1. non-crystalline SiO2 with 4.1 surface OH groups per square nanometer, reaction O-[C3H9Si]* + AlMe2(OiPr) → O-AlMe(OiPr)* + [C3H9Si]Me (AlMe2(OiPr) = isopropoxodimethylaluminium) at a full inhibitor layer of (dimethylamino)trimethylsilane (bound by SiMe3(NMe2) + H* → SiC3H9* + C2H7N; 2.8 per nm²), less one molecule per cell,, 1.45 nm² cell, gas at 10 Pa: transition-state theory on ωB97M-V//r2SCAN+rVV10 (remark: not checked against measurements; one patch of a glass that a learned potential made; the slab has a lower form; with estimated vibrations) log10 of the rate constant of the reaction from the adsorbed state in s⁻¹ (250 °C) -2.8